Computed values

HfTeHI [R3m], neutral I vacancy, 28-atom cell, from the pure elements
functional: HSE06+D3(BJ)
remark: doubtful: it includes the strain energy of another functional's geometry
formation enthalpy: 3.79 eV

WAl12 [Im-3], Zn substituting for Al, 1 in 24
functional: r²SCAN
a: 7.533 Å
average distance from the impurity site to the 11 nearest atoms: 2.804 Å
volumetric strain based on volume per atom: -0.217 %

CaAu₁₀Cu₂ [P1̄], neutral Au antisite on the Cu site, supercell size: 26 atoms
functional: r²SCAN
mean radial shift ⟨Δr⟩ of the defect's first neighbours (negative if inward): 0.090 Å
maximum displacement of a host atom from its unrelaxed position: 0.124 Å

MgZn₅O₆ [Pm], neutral Zn vacancy (site 2 of 5), supercell size: 24 atoms
functional: PBEsol
remark: doubtful: the moment doesn't fit the electron count, so bands are partly filled on this k-mesh
total spin moment per cell: 1.893 Bohr magnetons
maximum site-projected spin moment: 0.341 Bohr magnetons

CsKCdSn [Amm2], neutral Cs vacancy, supercell size: 32 atoms
functional: PBEsol+D3
remark: doubtful: the moment doesn't fit the electron count, so bands are partly filled on this k-mesh
total spin moment per cell: 0.741 Bohr magnetons
maximum site-projected spin moment: 0.192 Bohr magnetons

ordered Sn₀.₅Ge₀.₅Se₂ [P4̄2c]
functional: r²SCAN+D3(BJ)
hole eff. mass (directional harmonic avg.): 0.384 m0

Cu₃AsS₄ [P4̄3m], substitutional W impurity at the As site, 1 out of 4
functional: HSE06
density of states within about 0.4 eV of the Fermi energy: 0.184 states/eV per atom

Ba7Tl12Zn2S14 [P1], middle pair
functional: r²SCAN+rVV10
shortest Zn–Zn distance: 4.820 Å